Computed values

formula, space group, system, method, result
HfO2, Pca21, "Sc on Hf's site, in the growth that favours it most", r2SCAN with HSE06 band edges, "E_f(q = +1, EF = E_VBM) 0.81 eV; E_f(q = 0, EF = E_VBM) 1.60 eV; E_f(q = -1, EF = E_VBM) 2.53 eV"
NiIrVS4, Imma, -, r2SCAN+SOC, μ_orb of Ni (spins ∥ c) 0.079 μ_B; μ_orb of Ir (spins ∥ c) -0.013 μ_B; μ_orb of Ni (spins ∥ a) 0.049 μ_B; μ_orb of Ir (spins ∥ a) 0.013 μ_B
Sr2Pd4AuSn3, P-4m2, -, r2SCAN meta-GGA, magnitude of e²qQ/h at the Au site 107 MHz; highest Au NQR frequency 53.7 MHz
Na3NpF8, I4/mmm, -, r2SCAN meta-GGA, spontaneous magnetization 0.15 T